DFT results

- 6.25 cat.% Gd + 3.12 cat.% Ce co-doped tetragonal Hf0.5Zr0.5O2 (P42/nmc) with compensating O vacancies on 1.56% of O sites, zero stress, one Zr15Hf14Gd2CeO63 special quasirandom structure (SQS): r²SCAN+rVV10 (remark: not checked against measurements) direction-averaged optical permittivity 4.96
- ZrO2 in the tetragonal P42/nmc structure with Y replacing 6.25% of the cations, charge-balanced by vacancies on 1.56% of the O sites, epitaxially strained to the (111) plane of the polar phase at 0% biaxial strain, in its own lowest-energy orientation, single Zr30Y2O63 SQS: DFT (r2SCAN) (remark: not checked against measurements) direction-averaged optical permittivity 5.00
- germanium and titanium co-doped tetragonal-phase Hf0.5Zr0.5O2 (P42/nmc), at 3.12% and 3.12% of cation sites, respectively, zero stress, one Hf15Zr15GeTiO64 special quasirandom structure (SQS): DFT (r2SCAN) (remark: not checked against measurements; the cell is held, and may deform if free) direction-averaged optical permittivity 4.90
- 6.25 cat.% Al + 6.25 cat.% Y co-doped tetragonal HfO2 (P42/nmc) with compensating O vacancies on 3.12% of O sites, zero stress, one Hf28Al2Y2O62 special quasirandom structure (SQS): hybrid DFT (HSE06) (remark: not checked against measurements; the tetragonal cell is distorted, and is tetragonal only on average) direction-averaged optical permittivity 4.27
- tetragonal (P42/nmc) Hf0.5Zr0.5O2 with uncompensated O vacancies on 6.25% of the O sites, zero stress, one Hf16Zr16O60 special quasirandom structure (SQS): DFT (PBEsol) (remark: not checked against measurements) direction-averaged optical permittivity 6.60
- HfO2 in the tetragonal P42/nmc structure with Y replacing 6.25% of the cations, charge-balanced by vacancies on 1.56% of the O sites, epitaxially strained to the (001) plane of the polar phase at -2% biaxial strain, in its own lowest-energy orientation, single Hf30Y2O63 SQS: DFT (LDA) (remark: not checked against measurements) direction-averaged optical permittivity 5.17
- monoclinic (P21/c) ZrO2 with Gd on 3.12% of the cation sites, Ga on 3.12% of the cation sites and compensating vacancies on 1.56% of the O sites, stress-free, one quasi-random Zr30GdGaO63 cell: DFT (r2SCAN) (remark: not checked against measurements) direction-averaged optical permittivity 4.78
- tetragonal (P42/nmc) ZrO2 with uncompensated vacancies on 4.69% of the O sites, stress-free, Zr32O61 cell: r²SCAN+rVV10 (remark: not checked against measurements) direction-averaged optical permittivity 5.87
- tetragonal (P42/nmc) Hf0.5Zr0.5O2 with Gd on 6.25% of the cation sites and compensating vacancies on 1.56% of the O sites, clamped to the polar phase's (001) plane at -1% biaxial strain, in its own lowest orientation, one quasi-random Hf15Zr15Gd2O63 cell: r²SCAN+rVV10 (remark: not checked against measurements; the tetragonal cell is distorted, and is tetragonal only on average) direction-averaged optical permittivity 4.85
- tetragonal (P42/nmc) Hf0.5Zr0.5O2 with Ga on 12.5% of the cation sites and Ta on 12.5% of the cation sites, stress-free, one quasi-random Hf12Zr12Ga4Ta4O64 cell: hybrid DFT (HSE06) (remark: not checked against measurements; the tetragonal cell is distorted, and is tetragonal only on average; the cell is held, and may deform if free) direction-averaged optical permittivity 4.51
- HfO2:Ca (Pca2₁, 6.25% cation-site substitution, 3.12% of O sites vacant for charge balance), zero stress, one Hf30Ca2O62 special quasirandom structure (SQS): DFT (PBEsol) (remark: not checked against measurements) direction-averaged optical permittivity 5.00
- monoclinic (P21/c) ZrO2 with Y on 12.5% of the cation sites and Nb on 12.5% of the cation sites, stress-free, one quasi-random Zr24Y4Nb4O64 cell: DFT (PBEsol) (remark: not checked against measurements) direction-averaged optical permittivity 5.40
- monoclinic (P21/c) ZrO2 with La on 12.5% of the cation sites and compensating vacancies on 3.12% of the O sites, with the dopants filling adjacent cation planes in turn, normal to the polar phase's a axis, σ = 0, Zr28La4O62 supercell: hybrid DFT (HSE06) (remark: not checked against measurements) direction-averaged optical permittivity 4.44
- lanthanum and niobium co-doped tetragonal-phase ZrO2 (P42/nmc), at 6.25% and 6.25% of cation sites, respectively, epitaxially strained to the (001) plane of the polar phase at 0% biaxial strain, in its own lowest-energy orientation, single Zr28La2Nb2O64 SQS: DFT (LDA) (remark: not checked against measurements) direction-averaged optical permittivity 5.59
- tetragonal ZrO2 in P42/nmc with Si at 3.12% of the cation sites and uncompensated O vacancies at 1.56% of the O sites, zero stress, one Zr31SiO63 special quasirandom structure (SQS): DFT (PBEsol) (remark: not checked against measurements) direction-averaged optical permittivity 5.77
- aluminum and fluorine co-doped monoclinic Hf0.5Zr0.5O2 (P21/c) with cation-site and anion-site dopant fractions of 3.12% and 1.56% respectively, zero stress, one Zr16Hf15AlO63F special quasirandom structure (SQS): DFT (r2SCAN) (remark: not checked against measurements) direction-averaged optical permittivity 4.63
- HfO2:Lu (Pca2₁, 6.25% cation-site substitution, 1.56% of O sites vacant for charge balance), zero stress, one Hf30Lu2O63 special quasirandom structure (SQS): DFT (PBEsol) (remark: not checked against measurements) direction-averaged optical permittivity 5.07
- polar orthorhombic (Pca21) HfO2 with Al on 6.25% of the cation sites and compensating vacancies on 1.56% of the O sites, with the dopants filling adjacent cation planes in turn, normal to the polar phase's c axis, stress-free, Hf30Al2O63 cell: DFT (r2SCAN) (remark: not checked against measurements) direction-averaged optical permittivity 4.59
- cerium-doped tetragonal-phase HfO2 (P42/nmc), doping level 12.5% of cation sites, epitaxially strained to the (111) plane of the polar phase at 0% biaxial strain, in its own lowest-energy orientation, single Hf28Ce4O64 SQS: DFT (r2SCAN) (remark: not checked against measurements; the tetragonal cell is distorted, and is tetragonal only on average) direction-averaged optical permittivity 5.06
- polar orthorhombic (Pca21) ZrO2 with N on 3.12% of the anion sites and H on 3.12% of the anion sites, σ = 0, Zr32O60N2H2 supercell: DFT (LDA) (remark: not checked against measurements) direction-averaged optical permittivity 5.66
- HfO2:Nd (Pca2₁, 6.25% cation-site substitution, 1.56% of O sites vacant for charge balance), zero stress, one Hf30Nd2O63 special quasirandom structure (SQS): DFT (r2SCAN) (remark: not checked against measurements) direction-averaged optical permittivity 4.67
- m-phase ZrO2 (P21/c) containing lutetium at 12.5% and tantalum at 12.5% of all cations, zero stress, one Zr24Lu4Ta4O64 special quasirandom structure (SQS): DFT (PBEsol) (remark: not checked against measurements) direction-averaged optical permittivity 5.31
- monoclinic (P21/c) HfO2 with Si on 12.5% of the cation sites, with the dopants clustered on neighbouring sites, stress-free, Hf28Si4O64 cell: DFT (PBEsol) (remark: not checked against measurements; the monoclinic phase is strongly distorted) direction-averaged optical permittivity 4.82
- tetragonal (P42/nmc) ZrO2 with Al on 3.12% of the cation sites and Ta on 3.12% of the cation sites, stress-free, one quasi-random Zr30AlTaO64 cell: r²SCAN+rVV10 (remark: not checked against measurements) direction-averaged optical permittivity 5.06